## Fe4CoAl5 (P4/mmm), Mn substituting for Co, 1 in 4
PET-OMat-S (machine-learned potential) results
ΔE_sub: 0.70 eV

## orthorhombic Ga3In4P6As (Imm2, orthorhombic), Sb substitutional on P (site 6 of 6), substituted fraction x = 1/12
vdW-DF3-opt2 results
remark: doubtful: it includes the strain energy of another functional's geometry
ΔE_sub: 0.64 eV

## trigonal Ti3Zr3Ge2Si (P31m, trigonal), Sb substitutional on Ge, substituted fraction x = 1/12
PET-OMat-S (machine-learned potential) results
ΔE_sub: 0.24 eV

## tetragonal Cu8Ni (I4/mmm, tetragonal), Mn substitutional on Cu (next to 10 Cu and 2 Ni), substituted fraction x = 1/24
MACE-MPA-0 (machine-learned potential) results
ΔE_sub: 0.11 eV